First-principles data

## stannite-type CuZn2InSe4, neutral Cu(Se) center, 32-atom cell, from the pure elements
r²SCAN results
defect formation energy: 3.9 eV

## Cu3Sn (space group P63/mmc), neutral H interstitial, 24-atom cell, Cu-rich
GGA-PBEsol results
defect formation energy: 0.7 eV

## GeBi2Te4 (space group R3m, no. 160), neutral v(Te) center (next to 3 Bi and 3 Ge), 28-atom cell, from the pure elements
rVV10 results
defect formation energy: 1.7 eV

## GeSSe (space group C2), neutral Li interstitial, 36-atom cell, from the pure elements
WC results
remark: doubtful: it includes the strain energy of another functional's geometry
defect formation energy: -1.2 eV